Formula; Space group; Case; Theory; Remark; Lowest stable charge state q [e]
rhombohedral Bi2Se3; R-3m, no. 166; Ar at an interstitial site (Ar_i); DD-RSH-CAM; "the carriers may be the host's own; a charge may not be stable; a lower state may be missing; a further charge may be stable; this method missed its lab check"; 0.00
cubic Y2O3; Ia-3; Fe on Y's site, on the 8a site with 6 O neighbours at a mean 2.28 Å; HSE06; "a charge may not be stable; the carriers may be the host's own; a further charge may be stable; this method missed its lab check"; -2
rutile MgF2; -; Pt at an interstitial site (Pt_i); DD-RSH-CAM; "a further charge may be stable; a lower state may be missing; this method missed its lab check"; -2
InAl3P4; P-43m, no. 215; Cu at the In position (CuIn), ordered alloy; HSE06; this method missed its lab check; -2
2H-MoS2; -; Cl at the S position (ClS); DD-RSH-CAM; this method missed its lab check; 0.00
cubic SrTiO3; -; Rh at the Ti position (RhTi); DD-RSH-CAM; a further charge may be stable; -1
YAG (Y3Al5O12); -; vanadium at the Y position; DD-RSH-CAM; "a charge may not be stable; the carriers may be the host's own; this method missed its lab check"; -2
monoclinic As2Se3; P21/c, no. 14; Mn at an interstitial site (Mn_i); DD-RSH-CAM; "a lower state may be missing; a charge may not be stable; a further charge may be stable; this method missed its lab check"; -3
luzonite Ga3AlAs4; P-43m; interstitial Zn, an ordered alloy; DD-RSH-CAM; "a further charge may be stable; a lower state may be missing; the guest may have taken a host atom's site; this method missed its lab check"; 0.00
HfZrO4; P21; interstitial Fe, an ordered alloy; r²SCAN with HSE06 band edges; a lower state may be missing; -2
Si2CN4; Aea2; interstitial Mo; HSE06; "a lower state may be missing; the carriers may be the host's own; a charge may not be stable; this method missed its lab check"; -4
tetragonal PbTiO3; P4mm, no. 99; Ce at the Ti position (CeTi); r²SCAN with HSE06 band edges; "a further charge may be stable; not checked against measurements"; -1